Simulation summary

Task: estimate the r2SCAN+rVV10 result for perovskite SrTiO3 with 1 In_Ti and 1 Ta_Ti substitutions in 4 formula units (stress-free P1 structure, lowest-energy arrangement identified) (remark: not checked against measurements).
Answer: effective coordination number of Ti 5.6, largest displacement of Ti from its ideal site 0.12 Å, mean bond length of In 2.125 Å, shortest bond of In 2.119 Å, effective coordination number of In 6 and largest displacement of In from its ideal site 0.03 Å

Q: What does r2SCAN+rVV10 give for perovskite SrTiO3 with 1 Al_Ti and 1 Ta_Ti substitutions in 8 formula units (min-energy config. found, stress = 0, SG Pm) (remark: not checked against measurements)?
A: The effective coordination number of Ti is 5.9, the largest displacement of Ti from its ideal site is 0.08 Å, the mean bond length of Ta is 1.971 Å, the shortest bond of Ta is 1.964 Å, the effective coordination number of Ta is 6 and the largest displacement of Ta from its ideal site is 0.01 Å.